DFT results

crystal  space group  functional  result
tetragonal Hf3Fe2Pd  P4/mmm, tetragonal  r²SCAN  magnetic moment at the Fe site 1.51 Bohr magnetons; magnetic moment at the Pd site 0.06 Bohr magnetons
tetragonal Ca2PdAu  P4/mmm, tetragonal  r²SCAN  unscreened free-carrier plasma energy ħω_p 5.53 eV; smallest principal value of unscreened ħω_p 5.37 eV; lowest volume plasmon energy Ep 10.58 eV; −ε1/ε2 at 633 nm 1.1; solar absorptance of an opaque sample 31 %; visible light transmittance of a 10 nm film 47 %
Zr2(PO4)2(SeO4)  Cc  r2SCAN with spin–orbit coupling  spin splitting of the valence band 0.00 meV; conduction-band spin splitting 0.00 meV
orthorhombic LaMgPdZn2  Imm2, orthorhombic  r²SCAN  imaginary part of the interband dielectric function at 0.5 eV 84; imaginary part of the interband dielectric function at 0.75 eV 49; imaginary part of the interband dielectric function at 1 eV 42; imaginary part of the interband dielectric function at 1.25 eV 31; imaginary part of the interband dielectric function at 1.5 eV 19; imaginary part of the interband dielectric function at 2 eV 15
hexagonal Cu2Ge  P-62m, hexagonal  r²SCAN  electronic DOS at the Fermi energy 0.27 per eV per atom
orthorhombic Bi2NiTeO8  Cmmm, orthorhombic  r2SCAN+U  computed VBM–CBM gap 0.0 eV
Mn2Co4GaSn  R-3m  r²SCAN  single-crystal elastic constant C11 330 GPa; single-crystal elastic constant C12 109 GPa; single-crystal elastic constant C13 86.1 GPa; single-crystal elastic constant C33 354 GPa; single-crystal elastic constant C44 82.2 GPa; single-crystal elastic constant C14 -38.5 GPa
Cu2FeSnSe4  I-42m  r²SCAN  Fe spin moment magnitude (with SOC) 3.29 Bohr magnetons